crystal; space group; case; functional; E_f [eV atom⁻¹]; measured
ordered Hf0.4Zr0.6Ge; R-3m; -; DFT (PBEsol); -0.74; -
In2Pb2SrO8; P2_1/m; -; DFT (r2SCAN); -1.61; -
BiEuSr2O6; P2_1/c; -; DFT (r2SCAN); -2.48; -
Zr; Fm-3m; -; DFT (r2SCAN); 0.07; -
Cr5BaTe2Se6; C2/m; -; DFT (r2SCAN); -0.94; -
Ga2Sc; Imma; -; DFT (r2SCAN); -0.62; -
MoY2O6; P2/c; -; DFT (r2SCAN); -3.20; -
MgBaSbF; P4/nmm; -; r2SCAN+rVV10; -2.22; -
Ni3Fe; P4/mmm; -; DFT (r2SCAN); -0.04; -
Zr6CuBi6S19Cl5; P2_1/m; -; r2SCAN+rVV10; -1.21; -
InLiN; P-3m1; -; DFT (r2SCAN); -0.35; -
ZrN (zirconium(III) nitride); P6_3/mmc; non-spin-polarized; r2SCAN+rVV10; -2.04; ZrN (cubic, Fm-3m): formation enthalpy = -366 kJ/mol
YCaPS; Pmmn; -; DFT (r2SCAN); -2.12; -
Nb3LaO6; P-62m; -; DFT (r2SCAN); -2.99; -
CdMgCaTe3; Cc; -; r2SCAN+rVV10; -1.04; -
Sn14Co32Fe13Li3P2; P-4m2; -; DFT (r2SCAN); -0.09; -
Ta2Hf3Si6S; Pmmn; -; DFT (r2SCAN); -0.73; -
BaBe2As2; I4/mmm; -; DFT (r2SCAN); -0.78; -
AlNi15TlSi7O32; Cm; -; B3LYP; -2.05; -
CsSrMnCrN4; P21/m; -; DFT (r2SCAN); -0.68; -
fcc quicksilver; Fm-3m; -; DFT (r2SCAN); 0.01; -
AlNi7P; Pmmm; -; DFT (r2SCAN); -0.36; -
Zr6Y2SrN9; P-31m; -; DFT (r2SCAN); -1.85; -
MgAu2P2S6; C2/m; -; r2SCANh; -0.48; -
Ni11Mo3C2; Cmmm; -; DFT (r2SCAN); 0.13; -
MoCu3AsSe3; Pma2; -; DFT (r2SCAN); -0.33; -
KLiLa4Ge2Te3; P3m1; -; DFT (r2SCAN); -1.37; -
TlZn6NaGe8As16; P1; -; DFT (r2SCAN); -0.17; -
IrNi3La4; Pmm2; -; DFT (r2SCAN); -0.41; -
W8SnMg23O48; P1; -; r2SCANh; -2.65; -
TaSmNd2N4; C2/c; -; DFT (PBEsol); -1.46; -
Pt2Hf; Fm-3m; -; DFT (r2SCAN); -0.80; -